r2SCAN run on an extra Ag atom in amorphous Al2O3, charge 0, mean over cells' lowest sites (remark: this method missed its lab check; a learned potential made the glass) finished: distance from Ag to its nearest atom = 2.37 Å